Simulation summary

[r2SCAN with semicore states] amorphous InGaZnO4 with a low mass density of 5.24 g cm⁻³, In atom (bonded to 5 O at 2.07 to 2.24 Å), defect-free, quenched sample 6 (remark: such values missed their lab check, which had only other elements; a learned potential made the glass): quadrupole coupling C_Q of ¹¹⁵In = 81 MHz